| formula | symmetry | case | method | result |
|---|---|---|---|---|
| IGZO | P2/m | Pt_Ga, Ga and Zn ordered in rows, charge +1 | r²SCAN | Bader atomic charge at a single Ga site (distance to defect centre: 3.5 Å) 1.93 e; Bader atomic charge at a single O site (distance to defect centre: 3.6 Å) -1.30 e |
| gallium nitride | - | (H_i–Ge_Ga) defect complex, charge 0 | r²SCAN | mean QTAIM charge q(Ga) of 2 atoms 3.4 Å from the centre of the defect 1.62 e; Bader atomic charge at a single Ga site (distance to defect centre: 3.5 Å) 1.61 e; Bader atomic charge at a single Ga site (distance to defect centre: 4.0 Å) 1.61 e |